Calculations on monoclinic Au₂NaSb₂ (space group C2/m) with r2SCAN+rVV10 yield a bulk modulus of 54 GPa.
Calculations on CuNi3O6 (space group P-1) with r²SCAN yield a Wulff-shape surface energy Σγ_hkl A_hkl/ΣA_hkl of 0.979 J/m2, a relative area of the most exposed facet family in the Wulff construction of 28 %, a Wulff shape flatness of 1.15 and a formation energy ΔEf for a 5 nm crystallite of -0.858 eV per atom.
Calculations on a hexagonal PtScP(11-22) slab (space group P-6m2) with r²SCAN yield a work function φ of 4.29 eV.
Calculations on a triclinic W₂CoLi₂O₈(001) slab (space group P-1) with r2SCAN+U yield a H adsorption energy at an anion site of 0.14 eV.
Calculations on tetragonal AlGa₂As₃ (space group I-4m2) with HSE yield a calculated smallest direct gap of 1.82 eV and a calculated band-gap energy (incl. SOC) of 1.71 eV.
With r²SCAN, we obtain for the (0001) surface of Tm6NpO12 (space group R-3) an E_ads of intact H₂O with the calculation's own functional of -0.89 eV.
With r²SCAN, we obtain for a tetragonal Hf₂SiAs₃(001) slab (space group P-4m2) a molecular NH₃ adsorption energy (DFT, r2SCAN) of -0.65 eV.
With r2SCAN+rVV10, we obtain for the (102) surface of Cd3ZnTe4 (space group I-42m) a surface formation energy of 0.39 J/m2.
With HSE, we obtain for pyroxene-type GaBiO₃ a calculated smallest direct gap of 3.18 eV, a calculated band-gap energy (incl. SOC) of 2.96 eV, a D_calc of 7.74 g/cm3 and a ΔE vs. competing phases of 15 meV atom⁻¹.
In experiments on MgSe (F-43m), the band gap is 4.05 eV (zinc blende, 300 K). Calculations on zinc-blende MgSe (space group F-43m) with QSGW with the vertex yield a quasiparticle band gap from QSGW including vertex corrections of 4.74 eV and a smallest direct gap in vertex-corrected quasiparticle self-consistent GW of 4.74 eV.
With r2SCAN+rVV10, we obtain for hexagonal GaSc₂S (space group P6₃/mmc) a bulk modulus of 90 GPa.
Calculations on monoclinic MoZn₇Cd₁₆Mg₈Se₃₂ (space group C2) with HSE yield a calculated VBM–CBM gap of 0.86 eV.